First-principles data

* orthorhombic rubidium thallium bromide Rb2TlBr3 (Immm), (0 0 1)-oriented surface, 7.2 Å slab: DFT-HSE06 avg. NN distance rNN 3.372 Å, separation of the film's two opposite outermost atomic planes 4.673 Å, shortest interatomic distance 3.365 Å
* hexagonal intermetallic Sc2ZrAl6 (P6/mmm), (10-10)-oriented surface, 19.9 Å slab: DFT-r2SCAN avg. NN distance rNN 2.718 Å, separation of the film's two opposite outermost atomic planes 18.05 Å, shortest interatomic distance 2.562 Å
* tetragonal hafnium zirconium niobium nitride Hf2ZrNbN4 (I-4m2), (1 0 0)-oriented surface, 4.5 Å slab: DFT-r2SCAN avg. NN distance rNN 2.184 Å, separation of the film's two opposite outermost atomic planes 2.742 Å, shortest interatomic distance 2.128 Å
* monoclinic Sc6GeSe2S3 (C2/m), (0 1 0)-oriented surface, 16.8 Å slab: DFT-r2SCAN avg. NN distance rNN 2.597 Å, separation of the film's two opposite outermost atomic planes 15.44 Å, shortest interatomic distance 2.479 Å
* LaPd5Ag2 (I4/mmm), (100) surface, 8.3 Å film: DFT-r2SCAN avg. NN distance rNN 2.781 Å, separation of the film's two opposite outermost atomic planes 6.649 Å, shortest interatomic distance 2.724 Å
* hexagonal ZrO (P-62m), (10-11) surface, 7.8 Å film: DFT-r2SCAN avg. NN distance rNN 2.121 Å, separation of the film's two opposite outermost atomic planes 6.977 Å, shortest interatomic distance 2.030 Å
* tetragonal intermetallic Mg4Pd5Au (P4/mmm), (1 1 0)-oriented surface, 9.1 Å slab: DFT-r2SCAN avg. NN distance rNN 2.673 Å, separation of the film's two opposite outermost atomic planes 7.449 Å, shortest interatomic distance 2.626 Å
* Ti2PdN (R-3m), (11-20) surface, 4.4 Å film: DFT-r2SCAN avg. NN distance rNN 2.154 Å, separation of the film's two opposite outermost atomic planes 2.894 Å, shortest interatomic distance 1.937 Å
* tetragonal hafnium titanium carbide Hf4TiC5 (I4/m), (1 0 0)-oriented surface, 14.4 Å slab: DFT-r2SCAN avg. NN distance rNN 2.202 Å, separation of the film's two opposite outermost atomic planes 13.78 Å, shortest interatomic distance 2.060 Å
* magnesium zinc silicide Mg2ZnSi, (010)-oriented slab, thickness ≈ 8 Å, indices referred to the ordered cell, Ca substituted for the outermost Mg: DFT-PBEsol avg. NN distance rNN 2.610 Å, thickness excluding van der Waals radii 7.113 Å, minimum distance d_min from a substitution site to any atom in the rest of the slab 2.980 Å
* La4N2O (R-3m), (11-20) surface, 3.6 Å film: DFT-r2SCAN avg. NN distance rNN 2.322 Å, separation of the film's two opposite outermost atomic planes 2.173 Å, shortest interatomic distance 2.263 Å
* monoclinic Ba4Au2S4BrCl (P2/m): DFT-PBEsol avg. NN distance rNN 2.739 Å, a 9.165 Å, lattice parameter b 5.223 Å, cell length c 9.327 Å, conventional-cell β 118.9 °
* MoPt3Pd3 (P63/m), (0001) surface, 4.5 Å film: DFT-r2SCAN avg. NN distance rNN 2.634 Å, separation of the film's two opposite outermost atomic planes 2.378 Å, shortest interatomic distance 2.558 Å
* orthorhombic iridium palladium silicide IrPdSi2 (Pmc21), (1 1 0)-oriented surface, 9.0 Å slab: DFT-r2SCAN avg. NN distance rNN 2.382 Å, separation of the film's two opposite outermost atomic planes 7.456 Å, shortest interatomic distance 2.343 Å
* tetragonal intermetallic WPtNi2 (I-4m2), (1 0 0)-oriented surface, 5.5 Å slab: DFT-r2SCAN avg. NN distance rNN 2.520 Å, separation of the film's two opposite outermost atomic planes 3.616 Å, shortest interatomic distance 2.497 Å
* monoclinic CaCoTeO5 (C2/c), (1 1 0)-oriented surface, 10.1 Å slab: DFT-HSE06 avg. NN distance rNN 1.942 Å, separation of the film's two opposite outermost atomic planes 8.564 Å, shortest interatomic distance 1.832 Å
* tetragonal intermetallic IrNi (I41/amd), (0 0 1)-oriented surface, 9.3 Å slab: DFT-r2SCAN avg. NN distance rNN 2.557 Å, separation of the film's two opposite outermost atomic planes 7.430 Å, shortest interatomic distance 2.543 Å
* tetragonal intermetallic SrMgAg5 (I-4m2), (1 0 0)-oriented surface, 7.2 Å slab: DFT-r2SCAN avg. NN distance rNN 2.828 Å, separation of the film's two opposite outermost atomic planes 6.180 Å, shortest interatomic distance 2.733 Å
* cubic PbPo (Fm-3m), (0 0 1)-oriented surface, 13.1 Å slab: DFT-HSE06 avg. NN distance rNN 3.116 Å, separation of the film's two opposite outermost atomic planes 10.26 Å, shortest interatomic distance 3.103 Å
* tetragonal hafnium zirconium carbide Hf4ZrC5 (I4/mmm), (1 1 0)-oriented surface, 6.9 Å slab: DFT-r2SCAN avg. NN distance rNN 2.268 Å, separation of the film's two opposite outermost atomic planes 4.632 Å, shortest interatomic distance 2.230 Å
* Ru4NiSi5 (C2/m), (100) surface, 17.6 Å film: DFT-r2SCAN avg. NN distance rNN 2.397 Å, separation of the film's two opposite outermost atomic planes 16.23 Å, shortest interatomic distance 2.299 Å
* tetragonal intermetallic Ba2LaAu (P4mm), (1 1 0)-oriented surface, 5.5 Å slab: DFT-r2SCAN avg. NN distance rNN 3.362 Å, separation of the film's two opposite outermost atomic planes 3.208 Å, shortest interatomic distance 2.872 Å
* tetragonal intermetallic HfTaAg (P4/nmm), (1 0 0)-oriented surface, 13.5 Å slab: DFT-r2SCAN avg. NN distance rNN 2.819 Å, separation of the film's two opposite outermost atomic planes 12.06 Å, shortest interatomic distance 2.713 Å
* wolframite-type GaTaO4, (0 0 1)-oriented surface, 5.0 Å slab: DFT-HSE06 avg. NN distance rNN 1.853 Å, separation of the film's two opposite outermost atomic planes 4.069 Å, shortest interatomic distance 1.811 Å
* tetragonal intermetallic La2Pd2In (P4/mbm), (1 0 0)-oriented surface, 3.9 Å slab: DFT-r2SCAN avg. NN distance rNN 2.743 Å, separation of the film's two opposite outermost atomic planes 2.788 Å, shortest interatomic distance 2.729 Å
* monoclinic cadmium mercury selenide CdHg2Se3 (Cc), (0 1 0)-oriented surface, 6.5 Å slab: DFT-r2SCAN avg. NN distance rNN 2.615 Å, separation of the film's two opposite outermost atomic planes 4.719 Å, shortest interatomic distance 2.605 Å
* TiRu3Al2 (P-3m1), (10-10) surface, 11.1 Å film: DFT-r2SCAN avg. NN distance rNN 2.547 Å, separation of the film's two opposite outermost atomic planes 9.670 Å, shortest interatomic distance 2.509 Å
* tetragonal intermetallic WFe5Al4 (P4/mmm), (1 0 1)-oriented surface, 11.3 Å slab: DFT-r2SCAN avg. NN distance rNN 2.482 Å, separation of the film's two opposite outermost atomic planes 11.09 Å, shortest interatomic distance 2.419 Å
* Zr2BTe (P63/mmc), (11-20) surface, 7.2 Å film: DFT-PBEsol avg. NN distance rNN 2.429 Å, separation of the film's two opposite outermost atomic planes 6.132 Å, shortest interatomic distance 2.278 Å
* orthorhombic intermetallic Ag4Cu (Cmcm), (0 0 1)-oriented surface, 8.0 Å slab: DFT-r2SCAN avg. NN distance rNN 2.709 Å, separation of the film's two opposite outermost atomic planes 6.144 Å, shortest interatomic distance 2.506 Å
* intermetallic YAg2In, (110)-oriented slab, ~10 Å thick, outermost Ag replaced by Cu: DFT-PBEsol avg. NN distance rNN 2.816 Å, thickness excluding van der Waals radii 7.585 Å, minimum distance d_min from a substitution site to any atom in the rest of the slab 2.709 Å
* Zr3Pd5 (P4/mmm), (110) surface, 7.3 Å film: DFT-r2SCAN avg. NN distance rNN 2.719 Å, separation of the film's two opposite outermost atomic planes 4.843 Å, shortest interatomic distance 2.663 Å